1. reaction Ni(acac)2* → Ni(CH3C(O)CC(CH3)O)(acac)* + H* on Al/Ni-terminated NiAl(110) precovered with 1.2 acac per nm², 1.64 nm² cell, acac: acetylacetonate: r²SCAN+rVV10//rev-vdW-DF2 (remark: the same calculation in rev-vdW-DF2 missed its lab check on clean surfaces' barriers; any barrier to entering the layer is left out) transition-state energy relative to the gas-phase reactant -0.33 eV
2. decomposition of surface-bound CH3CH2OH to surface-bound CH3CHOH and H on Rh(111) with 6.0 coadsorbed Cl atoms per nm², 1.01 nm² surface supercell: optB88-vdW//rev-vdW-DF2 (remark: the same calculation in rev-vdW-DF2 missed its lab check on clean surfaces' barriers; any barrier to entering the layer is left out) transition-state energy relative to the gas-phase reactant -0.07 eV
3. reaction MoCp(CO)2(NO)* → MoCp(CO)(NO)* + CO* on Mo(110) precovered with 1.1 (Cp) per nm², 1.75 nm² surface supercell: RPBE//rev-vdW-DF2 (remark: the barrier may be too high, as the path starts above the reactants' lowest state) transition-state energy relative to the gas-phase reactant -2.86 eV
4. the reaction Ru(C6H6)(chd)* → Ru(cyclo[CCHCHCHCHCH])(chd)* + H* on Ru(0001) precovered with 7.5 O per nm², 1.59 nm² cell, chd: 1,3-cyclohexadiene: optB88-vdW//rev-vdW-DF2 (remark: the same calculation in rev-vdW-DF2 missed its lab check on clean surfaces' barriers; the barrier may be too high, as the path starts above the reactants' lowest state; any barrier to entering the layer is left out) transition-state energy relative to the gas-phase reactant -0.50 eV
5. reaction Ir(EtCp)(cod)* → Ir(cyclo[C(CHCH3)CHCHCHCH])(cod)* + H* on Ir(111), cod: 1,5-cyclooctadiene: RPBE//rev-vdW-DF2 transition-state energy relative to the gas-phase reactant 1.36 eV
6. elementary step *SiCl2I2 → *SiClI2 + *Cl on the Si/Ti-terminated (131) facet of TiSi2 (C54 structure, a < b < c): RPBE//rev-vdW-DF2 (remark: it probably has a faster way to split) transition-state energy relative to the gas-phase reactant -0.99 eV
7. the reaction Al(iPr-amd)(CH3)2* → Al(CH3)2* + iPr-amd* on Cu(111), iPr-amd: N,N'-diisopropylacetamidinate: RPBE//rev-vdW-DF2 transition-state energy relative to the gas-phase reactant 2.31 eV
8. the reaction SiH3OC(CH3)(CHC(CH3)(O))* → acac* + SiH3* on Ru/Si-terminated CsCl-type RuSi(110), acac: acetylacetonate: rev-vdW-DF2 (remark: this method missed its lab check; it probably has a faster way to split) transition-state energy relative to the gas-phase reactant -1.35 eV
9. *CH3NH2 → *CH2NH2 + *H on RuAl(100) (Al-terminated): RPBE//rev-vdW-DF2 transition-state energy relative to the gas-phase reactant 1.01 eV
10. reaction Co(CO)3(NO)* → Co(CO)3* + NO* on Co/Si-terminated CoSi(100) precovered with 6.8 Cl per nm², 1.17 nm² surface supercell: r²SCAN+rVV10//rev-vdW-DF2 (remark: the same calculation in rev-vdW-DF2 missed its lab check on clean surfaces' barriers; the surface itself rearranges; the layer rearranges into a higher form than its reference, and a lower one may exist; the slab's lower magnetic state isn't used) transition-state energy relative to the gas-phase reactant -0.63 eV
11. reaction tmeda* → CH3N(CH3)CH2CHN(CH3)CH3* + H* on Al/Co-terminated CoAl(110), tmeda: tetramethylethylenediamine: RPBE//rev-vdW-DF2 (remark: the barrier may be too low, as DFT didn't follow the whole path) transition-state energy relative to the gas-phase reactant 0.98 eV
12. Al(CH3)2I* decomposition to Al(CH3)I* + CH3* on an Al-terminated γ-TiAl(110) slab: r²SCAN+rVV10//rev-vdW-DF2 (remark: the same calculation in rev-vdW-DF2 missed its lab check; the slab's lower magnetic state isn't used; a reactant or product has no intact minimum) transition-state energy relative to the gas-phase reactant -1.52 eV
13. bond scission of adsorbed Al(CH3)Cl2 that gives Al(CH3)Cl* and Cl* on cobalt (0001): r²SCAN+rVV10//rev-vdW-DF2 (remark: the same calculation in rev-vdW-DF2 missed its lab check; an earlier saddle may be higher; a reactant or product has no intact minimum; further bonds break past the saddle) transition-state energy relative to the gas-phase reactant -2.05 eV
14. the reaction AlHF2* → AlF2* + H* on Al/Ir-terminated IrAl(110): RPBE//rev-vdW-DF2 transition-state energy relative to the gas-phase reactant -2.29 eV
15. elementary step Al(CH3CH(CH2)CH3)2Cl* → Al(CH3CH(CH2)CH3)2* + Cl* over the Al–Rh-terminated (110) surface of RhAl: rev-vdW-DF2 (remark: this method missed its lab check) transition-state energy relative to the gas-phase reactant -1.86 eV
16. the reaction Cu(acac)2* → Cu(CH3C(O)CHC(CH2)O)(acac)* + H* on Al-terminated θ-CuAl2(001) precovered with 21.9 Cu per nm², 1.83 nm² cell, acac: acetylacetonate: RPBE//rev-vdW-DF2 (remark: counts from the reactant's rearranged layer; the top may be too high, as its layer is in a higher form than the reactant's; the layer is metastable) transition-state energy relative to the gas-phase reactant 0.63 eV
17. the reaction SiH(CH3)3* → SiH(CH3)2* + CH3* on W(110): optB88-vdW//rev-vdW-DF2 (remark: the same calculation in rev-vdW-DF2 missed its lab check; the path may rise further; it probably has a faster way to split; only an estimate, as no saddle converged; a reactant or product has no intact minimum) transition-state energy relative to the gas-phase reactant -0.97 eV
18. the reaction cyclo[CH2CH2CH2CH2CH2]* → cyclo[CH2CH2CH2CH2CH]* + H* on Al-terminated Al3Ti(110): RPBE//rev-vdW-DF2 transition-state energy relative to the gas-phase reactant 1.91 eV
19. Si3H8* dissociation to SiH3SiHSiH3* + H* over Si-terminated TiSi(210) (lattice constants b < c < a): RPBE//rev-vdW-DF2 (remark: it probably has a faster way to split) transition-state energy relative to the gas-phase reactant -0.31 eV
20. decomposition of SiH2I2* to SiH2I* + I* over silicon-terminated tetragonal MoSi2(112) with preadsorbed oxygen (12.1 atoms/nm²), 1.24 nm² surface supercell: rev-vdW-DF2 (remark: this method missed its lab check on clean surfaces' barriers; the layer has a lower arrangement that the search missed; the barrier may be too high, as the path starts above the reactants' lowest state; the surface itself rearranges; the layer rearranges into a higher form than its reference, and a lower one may exist; may include a further rebuilding of the surface) transition-state energy relative to the gas-phase reactant 2.82 eV
21. *SiBr2I2 → *SiBr2I + *I on NbSi2(10-12) (Si-terminated): RPBE//rev-vdW-DF2 transition-state energy relative to the gas-phase reactant 0.36 eV
22. dissociation of adsorbed C2H6 into 2 adsorbed CH3 on the Si-terminated CoSi2(111) surface: RPBE//rev-vdW-DF2 (remark: only an estimate, as no saddle converged) transition-state energy relative to the gas-phase reactant 2.48 eV
23. loss of one I atom from adsorbed SiHI3 to the Ni/Si-terminated NiSi(111) surface, leaving SiHI2* and I*: RPBE//rev-vdW-DF2 (remark: the saddle is mainly another motion than the bond's breaking; further bonds break past the saddle) transition-state energy relative to the gas-phase reactant 0.45 eV